DFT results

Q: What does HSE06 give for VSn2O6 (space group P42/mnm) (remark: not the ground state)?
A: The calculated band gap is 3.0 eV.

Q: What does PBEsol give for tetragonal Hg$_{4}$SSe$_{2}$Te (space group #121)?
A: The volume is 29 Å³/atom.

Task: estimate the PBE0 result for monoclinic Si$_{4}$H$_{8}$N$_{2}$S$_{2}$ (space group #15).
Answer: calculated band gap 5.0 eV

Task: estimate the r2SCAN result for orthorhombic Ba$_{2}$In$_{2}$O$_{5}$ (space group #46) (+1% uniaxial strain parallel to [010]).
Answer: energy relative to the unstrained cell 0.440 meV/atom and uniaxial stress, positive in tension 0.999 GPa

Task: estimate the LDA result for orthorhombic Mg$_{2}$FeO$_{4}$ (space group #65) (all spins aligned parallel).
Answer: density of states within about 0.4 eV of the Fermi level 0.473 states/eV per atom, spin polarisation near the Fermi level -99.88 % and largest spin moment on one atom 1.634 μB

Task: estimate the BLYP result for tetragonal YbMnSb$_{2}$ (space group #129) (up-up-down-down spin configuration) (remark: 4f moments left out).
Answer: net magnetic moment 0.0 μB/atom

Task: estimate the r2SCAN+D3(BJ) result for Ti2Sn3S5Se5 (space group Cm).
Answer: formation energy -0.8 eV/atom

Q: What does mBEEF give for orthorhombic Fe$_{5}$Hg (space group #65)?
A: The calculated band gap is 0.0 eV.

Task: estimate the PBEsol result for Ir3Fe (space group Cmcm) (+2% biaxial strain in the (001) plane).
Answer: net magnetic moment 0.0 μB/atom

Task: estimate the r2SCAN+D3(BJ) result for Sb3Te4 (space group R-3m) (at 3 GPa).
Answer: change in volume -6.447 %

Task: estimate the rVV10 result for C4H4N8 (space group P21/c).
Answer: calculated band gap 2.2 eV

Q: What does r2SCAN give for tetragonal TaMn$_{2}$Ga (space group #123) (under biaxial strain of +2.4% in the (001) plane) (remark: doubtful: it relaxed to a cell whose proportions differ from the given one's by over 8%)?
A: The net magnetic moment is 1.0 μB/atom.